## Pb<sub>3</sub>CdS<sub>2</sub>Se<sub>2</sub> in No. 160, -1.5% [11-20] uniaxial strain
PET-OMAD-S (machine-learned potential) results
atomic volume: 25.3 Å3/atom

## V<sub>2</sub>Zn<sub>2</sub>C in No. 166
PBEsol results
min. optical phonon freq. at Γ (imag. as negative): 91.10 cm⁻¹
phonon-limited basal-plane resistivity at 300 K: 44.62 micro-ohm cm
ρ<sub>c</sub> (phonon-limited, 300 K): 49.26 micro-ohm cm
electron-phonon coupling constant λ: 0.380
electron mean free path at 300 K: 3.822 nm

## D019 MoIr<sub>3</sub>
LDA (VWN) results
remark: doubtful
D(E) averaged from about 0.2 eV below to about 0.2 eV above E<sub>F</sub>: 0.665 states/eV per atom

## PtSeO<sub>4</sub> in No. 82
r2SCAN results
remark: doubtful: two programs disagree under PBEsol
calculated band gap: 1.65 eV

## NbW in No. 65
PBEsol results
electron-phonon coupling constant λ: 0.273
electron mean free path at 300 K: 16.30 nm

## CaFeS<sub>2</sub>O<sub>8</sub> in No. 12
HSE06 results
min. optical phonon freq. at Γ (imag. as negative): 49.89 cm⁻¹

## Li<sub>2</sub>InGaTe<sub>4</sub> in No. 82
r2SCAN results
hole effective mass (harmonic mean over directions): 0.413 m0

## LiNiBr<sub>4</sub> in No. 82
HSE06 results
remark: not the ground state
calculated band gap: 2.09 eV

## Ta<sub>2</sub>CrMn in No. 123
PBEsol results
min. optical phonon freq. at Γ (imag. as negative): 99.43 cm⁻¹

## VRuGe in No. 187
PBEsol results
D(E) averaged from about 0.2 eV below to about 0.2 eV above E<sub>F</sub>: 0.737 states/eV per atom
avg. Fermi velocity v<sub>F</sub>: 4.012 10⁵ m/s
isotropic shear modulus μ (Hill approximation): 70.31 GPa
Hill-averaged Young's modulus: 190.8 GPa
C<sub>11</sub>: 392.5 GPa
C<sub>12</sub>: 267.1 GPa

## Al<sub>2</sub>Nb<sub>4</sub>MoW<sub>5</sub> in No. 8
r2SCAN results
atomic volume: 16.3 Å3/atom

## Heusler TiNi<sub>2</sub>In
PBEsol results
C<sub>44</sub>: 74.22 GPa
Poisson's ratio (Voigt–Reuss–Hill average): 0.360
aggregate compressional wave velocity V<sub>P</sub>: 5.262 km s⁻¹
aggregate shear-wave velocity V<sub>S</sub>: 2.458 km s⁻¹
Debye temperature from elastic constants: 344.0 K